Calculations on N on As's site next to a vacancy of As in zinc-blende GaAs in F-43m (charge +1) with r²SCAN (remark: such values missed their lab check; one k-point can split like atoms by about 0.3 eV) yield an initial-state shift in As 3d core-electron binding energy (ΔCEBE) from its perfect-crystal value, for a single atom 3.2 Å from the defect center of 0.30 eV, an initial-state shift in As 3d core-electron binding energy (ΔCEBE) from its perfect-crystal value, for a single atom 3.4 Å from the defect center of 0.43 eV, an initial-state shift in As 3d core-electron binding energy (ΔCEBE) from its perfect-crystal value, for a single atom 4.4 Å from the defect center of 0.15 eV, an arsenic 3d initial-state core-level shift (CLS) in binding energy with respect to the pristine crystal, for the one atom with the lower value among 2 inequivalent types 5.1 Å from the center of the defect of 0.17 eV, an initial-state As 3d core-level shift (CLS, binding-energy scale) from pristine bulk for one atom in the shell 5.1 Å from the defect center, higher in value of the shell's 2 site classes of 0.23 eV and an As 3d ΔBE (initial state, defective minus perfect crystal, 3-atom average at 5.2 Å from the defect center) of 0.19 eV.